{"formula": "dissociation of adsorbed CH₃CH(CH₃)NCCH₃ into CH₃C(CH₃)NCCH₃* and H* on Al-terminated NiAl(100)", "xc": "rev-vdW-DF2", "remark": "not checked against measurements", "reaction energy at infinite separation of the adsorbed species [eV]": 0.33}
{"formula": "cleavage of N₂H₄* into NH₂NH* and H* on the (101̄5) face of ruthenium predosed with 1.2 chd per square nanometre", "case": "1.69 nm² cell, chd: 1,3-cyclohexadiene", "xc": "rev-vdW-DF2", "remark": "not checked against measurements", "reaction energy at infinite separation of the adsorbed species [eV]": -0.80}
{"formula": "CH₃CNCH₃* → CH₃CNCH₂* + H* on the Ni/Si-terminated NiSi(010) surface (lattice parameters b < a < c)", "xc": "RPBE//rev-vdW-DF2", "remark": "not checked against measurements", "reaction energy at infinite separation of the adsorbed species [eV]": 0.45}
{"formula": "bare amorphous InGaZnO4", "case": "etch step *GaCl + *O + HCl(g) → *GaCl-Cl + *O-H (HCl splitting its H-Cl bond; once the site has reacted with 1 HCl), at a site with one Ga that starts bonded to O at 1.82, O at 1.85, O at 1.87 and Cl at 2.14 Å, 1.16 nm² cell", "xc": "RPBE//r²SCAN+rVV10", "remark": "not checked against measurements; one patch of a glass that a learned potential made; other bonds change too", "ΔE_rxn (separated reactants → product, best site found) [eV]": -0.27}